Simulation summary

| formula | system | method | remark | result |
|---|---|---|---|---|
| O-transfer step from adsorbed CFO to the Mo(110) surface, CFO* → CF* + O* | - | harmonic transition-state theory on r2SCAN+rVV10//rev-vdW-DF2 | the same calculation in rev-vdW-DF2 missed its lab check on barriers | log10(k1/s⁻¹), forward step, T = 200 °C 9.0; log10(k1/s⁻¹), forward step, T = 300 °C 9.7; log10(k1/s⁻¹), forward step, T = 400 °C 10.2; log10 of the site-normalized backward rate constant in s⁻¹ at unit coverages, 300 °C -4.5 |
| bond cleavage step SiCl2N(C(CH3)(NCH3))(CH3)* → SiClN(C(CH3)(NCH3))(CH3)* + Cl* on the Si termination of IrSi(011) in the b < a < c setting | - | harmonic transition-state theory on RPBE//rev-vdW-DF2 | - | log10(k1/s⁻¹), forward step, T = 200 °C 11.3; log10(k1/s⁻¹), forward step, T = 300 °C 11.5; log10(k1/s⁻¹), forward step, T = 400 °C 11.6; log10 of the site-normalized backward rate constant in s⁻¹ at unit coverages, 300 °C 3.3 |
| the reaction MoO2Cl2* + H* → MoO2Cl* + HCl* on Si-terminated tetragonal MoSi2(112) | - | harmonic transition-state theory on rev-vdW-DF2 | this method missed its lab check on barriers; a lower path, on which other bonds change too, may exist; only an estimate, as no saddle converged | log10 of the forward rate constant in s⁻¹ at 200 °C, per site at unit coverages -8.9; log10 of the forward rate constant in s⁻¹ at 300 °C, per site at unit coverages -5.0; log10 of the forward rate constant in s⁻¹ at 400 °C, per site at unit coverages -2.2 |
| formation of RuCl(CO)3* and SiCl4* from RuCl2(CO)3* and SiCl3* on the Ru/Si-terminated (110) facet of CsCl-structured RuSi | - | harmonic transition-state theory on rev-vdW-DF2 | this method missed its lab check on barriers; only an estimate, as no saddle converged; further bonds break past the saddle | log10 of the forward rate constant in s⁻¹ at 200 °C, per site at unit coverages 3.5; log10 of the forward rate constant in s⁻¹ at 300 °C, per site at unit coverages 5.3; log10 of the forward rate constant in s⁻¹ at 400 °C, per site at unit coverages 6.6; log10 of the site-normalized backward rate constant in s⁻¹ at unit coverages, 300 °C 13.1 |
| H-transfer step from adsorbed CH3CNC to the Ru(0001) surface, CH3CNC* → CH2CNC* + H* | - | harmonic transition-state theory on rev-vdW-DF2 | this method missed its lab check on barriers | log10(k1/s⁻¹), forward step, T = 200 °C 9.9; log10(k1/s⁻¹), forward step, T = 300 °C 10.4; log10(k1/s⁻¹), forward step, T = 400 °C 10.7; log10 of the site-normalized backward rate constant in s⁻¹ at unit coverages, 300 °C 7.8 |
| reaction Cu(acac)* + O* → Cu* + CH3C(O)2CHC(CH3)O* on Cu(111) | acac: acetylacetonate | harmonic transition-state theory on optB88-vdW//rev-vdW-DF2 | the same calculation in rev-vdW-DF2 missed its lab check on barriers; the saddle is only one stage's, and another may be higher; DFT didn't follow the whole path | log10 of the forward rate constant in s⁻¹ at 200 °C, per site at unit coverages -1.3; log10 of the forward rate constant in s⁻¹ at 300 °C, per site at unit coverages 0.8; log10 of the forward rate constant in s⁻¹ at 400 °C, per site at unit coverages 2.3; log10 of the site-normalized backward rate constant in s⁻¹ at unit coverages, 300 °C 10.0 |
| surface decomposition of SiHF* to SiF* + H* on the Si termination of tetragonal-phase WSi2(112) | - | harmonic transition-state theory on RPBE//rev-vdW-DF2 | the surface itself rearranges; the barrier may be too low, as DFT didn't follow the whole path | log10(k1/s⁻¹), forward step, T = 200 °C 5.7; log10(k1/s⁻¹), forward step, T = 300 °C 6.9; log10(k1/s⁻¹), forward step, T = 400 °C 7.8; log10 of the site-normalized backward rate constant in s⁻¹ at unit coverages, 300 °C 5.6 |
| reaction AlH3(N(CH3)3)* → AlH3* + N(CH3)3* on Al-terminated θ-CuAl2(001) precovered with 15.7 Al per nm² | 1.46 nm² cell | harmonic transition-state theory on rev-vdW-DF2 | this method missed its lab check on clean surfaces' barriers; the barrier may be too high, as the path starts above the reactants' lowest state; only an estimate, as no saddle converged; may be too fast, as any rise to the separated fragments isn't counted | log10(k1/s⁻¹), forward step, T = 200 °C 5.2; log10(k1/s⁻¹), forward step, T = 300 °C 6.5; log10(k1/s⁻¹), forward step, T = 400 °C 7.5; log10 of the reactive uptake coefficient per gas-surface collision at T = 300 °C -1.2 |